CsK2MoF6 (F-43m) / r²SCAN+U / magnetic moment: 0.3 μB/atom
TaFeP (Pnma) / LDA / computed band gap: 0.0 eV
Ba2CoAsO6 (R-3m) / r2SCAN (remark: the magnetic order is undecided) / magnetic moment: 0.0 μB/atom
K2Ni(CN)2 (I4/mmm) / r2SCAN / formation energy: -0.3 eV/atom
CrVTe2I (Pnma) / r²SCAN+rVV10 / formation energy: -0.6 eV/atom
La2PoI2 (R-3m) / r²SCAN+rVV10 / formation energy: -1.6 eV/atom
ZrPdGe (P-62m) / r2SCAN / magnetic moment: 0.0 μB/atom
EuRe4B4 (P42/n) / r2SCAN / bulk modulus: 257 GPa
ordered Zr0.5Ti0.5Cr2 (P63mc) / r2SCAN / volume: 14 Å³/atom
RbMnF4 (P4/mbm) / r²SCAN+U / largest atomic moment: 3.31 μB / magnetisation: 0.48 T / lead of parallel spins over the best other order: 0.0 meV per magnetic atom [measured: RbMnF4 (phase not stated): ordered moment 2.47 μB (for Mn, 1.5 K, neutron powder diffraction)]
BaMn3O4 (Fm-3m) / r2SCAN / magnetic moment: 1.1 μB/atom
HgVF6 (P-1) / r²SCAN+U / density: 5.42 g/cm³ / energy above competing phases: -10 meV/atom